Simulation summary

Q: What does optB86b-vdW give for Sr$_2$CuO$_4$ (strontium copper oxide) [I4/mmm, no. 139]?
A: The volume is 13.1 Å³/atom.

Q: What does PET-MAD-S 1.6 (machine-learned potential) give for Rb$_2$NaCdF$_6$ (rubidium sodium cadmium fluoride) [Fm$\bar{3}$m, no. 225]?
A: The lowest optical phonon at the zone centre (negative if imaginary) is 41.58 cm⁻¹.

Q: What does DFT (r2SCAN) give for the Pt-Al-Ga compound Pt$_5$AlGa [P4/mmm, no. 123]?
A: The density of states within about 0.2 eV of the Fermi level is 0.677 states/eV per atom.

Task: estimate the DFT (r2SCAN) result for half-Heusler TiCoAs (under 4 GPa).
Answer: lattice constant a 5.528 Å, density 7.146 g/cm³, mean distance to the nearest neighbour 2.394 Å, shortest distance from Co to its first shell of neighbours 2.394 Å, longest distance from Co to its first shell of neighbours 2.394 Å and change in volume -2.139 %

Q: What does hybrid DFT (HSE06) give for WRuCoPd [Pmmm] (remark: without LO-TO splitting)?
A: The top optical phonon is 255 cm-1.

Q: What does rVV10 give for Tl2Pb2S3 [C2/m]?
A: The transverse speed of sound in a polycrystal is 1.358 km/s and the elastic Debye temperature is 146.3 K.

Q: What does PET-OMAD-S (machine-learned potential) give for the In-Mg-Bi compound InMgBi [F$\bar{4}$3m, no. 216] (under 3 GPa)?
A: The lowest optical phonon at the zone centre (negative if imaginary) is 103.8 cm⁻¹.

Q: What does PET-MAD-S 1.6 (machine-learned potential) give for the Hf-Rh-Cu compound Hf$_4$RhCu [P4/mmm, no. 123]?
A: The bulk modulus is 121 GPa.